Calculated properties

RhLaBN (space group P4/nmm) by r²SCAN => lattice constant a 3.878 Å, lattice constant c 7.478 Å, density 7.876 g/cm³, mean distance to the nearest neighbour 1.911 Å, mean distance from N to its nearest neighbour 1.467 Å
rutile SnO2 by r²SCAN => lattice constant a 4.760 Å, lattice constant c 3.201 Å, density 6.902 g/cm³, mean distance to the nearest neighbour 2.059 Å, mean distance from Sn to its 6 nearest neighbours 2.064 Å [measured: a = 4.738, c = 3.188 Å (rutile, 299 K, X-ray diffraction), density 7 g/cm³ (288 to 298 K)]
6R-TaS2 (space group R3m) by r2SCAN+D3(BJ) => lattice constant a 3.340 Å, lattice constant c 35.83 Å, density 7.052 g/cm³, mean distance to the nearest neighbour 2.464 Å, mean distance from Ta to its 6 nearest neighbours 2.464 Å [measured: a = 3.335, c = 35.85 Å (6R); TaS2 (β, hexagonal): density 7.05 g/cm³]
CrO2 (space group R3m) by r2SCAN+rVV10 => lattice constant a 2.609 Å, lattice constant c 14.45 Å, density 4.913 g/cm³, mean distance to the nearest neighbour 1.897 Å, mean distance from Cr to its 6 nearest neighbours 1.897 Å [measured: CrO2 (P42/mnm): density 4.8 g/cm³ (powder)]
Cr5Sn (space group Cmmm) by r²SCAN => lattice constant a 4.089 Å, lattice constant b 9.018 Å, lattice constant c 4.129 Å, density 8.259 g/cm³, mean distance to the nearest neighbour 2.470 Å, mean distance from Sn to its 14 nearest neighbours 2.738 Å
Hf4CN2 (space group I-4m2) by r²SCAN => lattice constant a 4.537 Å, lattice constant c 9.156 Å, density 13.29 g/cm³, mean distance to the nearest neighbour 2.233 Å, mean distance from Hf to its 4 nearest neighbours 2.264 Å
ordered Sn0.5Ge0.5O2 (space group I-4m2) by HSE => lattice constant a 3.850 Å, lattice constant c 9.658 Å, density 5.923 g/cm³, mean distance to the nearest neighbour 1.913 Å, mean distance from Ge to its 6 nearest neighbours 1.921 Å
SrPd2GaSi (space group P4/nmm) by r²SCAN => lattice constant a 4.356 Å, lattice constant c 10.10 Å, density 6.903 g/cm³, mean distance to the nearest neighbour 2.653 Å, mean distance from Pd to its 4 nearest neighbours 2.519 Å
Ga2In2N3As (space group P3m1) by r²SCAN => lattice constant a 3.568 Å, lattice constant c 11.70 Å, density 6.258 g/cm³, mean distance to the nearest neighbour 2.069 Å, mean distance from Ga to its nearest neighbour 1.937 Å
Sc2NAs (space group R-3m) by r²SCAN => lattice constant a 3.446 Å, lattice constant c 18.07 Å, density 4.796 g/cm³, mean distance to the nearest neighbour 2.422 Å, mean distance from Sc to its 3 nearest neighbours 2.339 Å
LuSe2 (lutetium selenide) (space group P4/nmm) by r²SCAN => lattice constant a 4.017 Å, lattice constant c 8.160 Å, density 8.397 g/cm³, mean distance to the nearest neighbour 2.882 Å, mean distance from Lu to its 9 nearest neighbours 2.967 Å [measured: a = 3.936, c = 8.147 Å (Cu2Sb type)]
WFePt2 (space group P4/mmm) by GGA-PBEsol => lattice constant a 2.717 Å, lattice constant c 7.735 Å, density 18.32 g/cm³, mean distance to the nearest neighbour 2.693 Å, mean distance from W to its 12 nearest neighbours 2.750 Å
Sm-Mn-Ga compound SmMnGa (space group P4/nmm) by GGA-PBEsol => lattice constant a 4.131 Å, lattice constant c 7.104 Å, density 7.535 g/cm³, mean distance to the nearest neighbour 2.691 Å, mean distance from Sm to its 9 nearest neighbours 3.163 Å
SnS (tin sulfide) (space group P21/m) by r2SCAN+rVV10 => lattice constant a 4.253 Å, lattice constant b 4.016 Å, lattice constant c 5.979 Å, density 5.161 g/cm³, mean distance to the nearest neighbour 2.624 Å, β of the conventional cell 108.2 ° [measured: SnS (orthorhombic, Pnma): density 5.2 g/cm³]
MoPt2Co (space group Cmcm) by GGA-PBEsol => lattice constant a 5.338 Å, lattice constant b 9.443 Å, lattice constant c 4.375 Å, density 16.42 g/cm³, mean distance to the nearest neighbour 2.630 Å, mean distance from Mo to its 12 nearest neighbours 2.684 Å
SnS2 (tin sulfide) (space group I-42d) by r²SCAN => lattice constant a 5.897 Å, lattice constant c 9.933 Å, density 3.516 g/cm³, mean distance to the nearest neighbour 2.409 Å, mean distance from Sn to its 4 nearest neighbours 2.409 Å [measured: SnS2 (P-3m1): density 4.5 g/cm³ (288 to 298 K)]
Mg-Co-Rh-Ga compound Mg2CoRhGa3 (space group P2/m), superlattice with 2/2 periodicity by r²SCAN (remark: doubtful) => lattice constant a 6.806 Å, β of the conventional cell 110.3 °
Ba-Pd-Ga compound BaPd2Ga (space group R-3m) by r²SCAN => lattice constant a 4.421 Å, density 7.366 g/cm³, mean distance to the nearest neighbour 2.774 Å, mean distance from Pd to its 6 nearest neighbours 2.670 Å
Lu-Ti-Ir compound LuTi2Ir2 (space group I4/mmm) by GGA-PBEsol => lattice constant a 4.164 Å, lattice constant c 10.65 Å, density 11.78 g/cm³, mean distance to the nearest neighbour 2.648 Å, mean distance from Lu to its 16 nearest neighbours 3.291 Å
full-Heusler Ru2VSi by r²SCAN (remark: not the ground state) => lattice constant a 5.906 Å, density 9.067 g/cm³, mean distance to the nearest neighbour 2.557 Å, mean distance from Si to its 8 nearest neighbours 2.557 Å
ZrTiSi2 (space group Pmn21) by r²SCAN => lattice constant a 3.716 Å, lattice constant b 6.753 Å, lattice constant c 5.173 Å, density 4.996 g/cm³, mean distance to the nearest neighbour 2.535 Å, mean distance from Ti to its 7 nearest neighbours 2.648 Å
Cd3Mg3S2Te4 (space group Cm) by HSE => lattice constant a 18.96 Å, lattice constant b 4.459 Å, lattice constant c 8.885 Å, density 4.479 g/cm³, mean distance to the nearest neighbour 2.655 Å, β of the conventional cell 103.5 °
LaCuAuGe2 (lanthanum copper gold germanide) (space group I-4m2) by r²SCAN => lattice constant a 4.317 Å, lattice constant c 10.48 Å, density 9.260 g/cm³, mean distance to the nearest neighbour 2.681 Å, mean distance from Ge to its 5 nearest neighbours 2.545 Å
ZrS2 (zirconium sulfide) (space group R-3m) by r2SCAN+rVV10 => lattice constant a 3.676 Å, lattice constant c 35.52 Å, density 3.724 g/cm³, mean distance to the nearest neighbour 2.566 Å, mean distance from S to its 3 nearest neighbours 2.566 Å [measured: ZrS2 (P-3m1): density 3.78 g/cm³]